DFT results

Q: What does r2SCAN give for the Mo-Rh-Pt compound Mo2Rh5Pt2 (space group C2/m)?
A: The ΔH_f is -0.2 eV/atom.

Q: What does r2SCAN+rVV10 give for Sr2GeSe2S2 (space group Ama2)?
A: The elastic stiffness constant C11 is 68.2 GPa, the elastic stiffness constant C12 is 20.9 GPa, the elastic stiffness constant C13 is 32.9 GPa, the elastic stiffness constant C22 is 57.6 GPa, the elastic stiffness constant C23 is 23.9 GPa and the elastic stiffness constant C33 is 82.5 GPa.

Q: What does r2SCAN give for Ca2Au8Sn (space group C2/m)?
A: The unscreened Drude plasma energy is 5.50 eV, the smallest principal Drude plasma energy ħω_p is 4.36 eV, the ħω of the lowest plasmon is 9.44 eV, the LSPR quality factor −ε′/ε″ (λ = 633 nm) is 0.83, the solar absorptance α_s (opaque) is 30 % and the visible transmittance T_vis at a film thickness of 10 nm is 28 %.

Task: estimate the r2SCAN result for the Ag-In-Bi compound Ag9In2Bi (space group P4/mmm).
Answer: optical absorption per unit volume of a small spherical particle in water between 400 and 700 nm 18 μm²/μm³ and optical absorption per unit volume of a small spherical particle in water between 700 and 1350 nm 2.2 μm²/μm³

Q: What does r2SCAN give for LaNi2GeAs (space group P4/nmm)?
A: The Ge 4s-band center vs. E_F (occupied states) is -8.94 eV, the Ge 4p electron count per atom (filled states) is 2.9, the Ge 4p-band center vs. E_F (occupied states) is -3.49 eV, the As 4s electron count per atom (filled states) is 1.5, the As 4s-band center vs. E_F (occupied states) is -11.62 eV and the As 4p electron count per atom (filled states) is 3.8.

Task: estimate the r2SCAN result for the Co-Ir compound CoIr (space group P4/mmm).
Answer: Co 3d electron count per atom (filled states) 7.6, Co 3d-band center vs. E_F (occupied states) -2.94 eV, Ir 5d electron count per atom (filled states) 8.0 and Ir 5d-band center vs. E_F (occupied states) -3.58 eV

Task: estimate the r2SCAN result for Ti6Pt7Ga16 (space group Fm-3m).
Answer: optical absorption per unit volume of a small spherical particle in water between 400 and 700 nm 12 μm²/μm³ and optical absorption per unit volume of a small spherical particle in water between 700 and 1350 nm 4.3 μm²/μm³

Task: estimate the r2SCAN result for CaCu2O4 (space group I41/amd).
Answer: electron band mass 1.30 m_e

Task: estimate the r2SCAN result for the Mn-Fe-Pt compound Mn2FePt (space group I-4m2).
Answer: net spin moment 0.7 μB per atom

Task: estimate the r2SCAN+rVV10 result for ZnIn2Te4 (space group I-4).
Answer: Zn–Te nearest-neighbor distance 2.66 Å and In–Te nearest-neighbor distance 2.81 Å

Task: estimate the r2SCAN result for the La-Cu-Al compound LaCu2Al3 (space group Cmcm).
Answer: average Bader charge of La 1.22 e, average Bader charge of Cu -1.56 e and average Bader charge of Al 0.63 e

Q: What does r2SCAN give for nickel tin selenide (Ni2SnSe3) (space group P-3m1)?
A: The density of states at the Fermi level with spin-orbit coupling is 0.35 per eV per atom.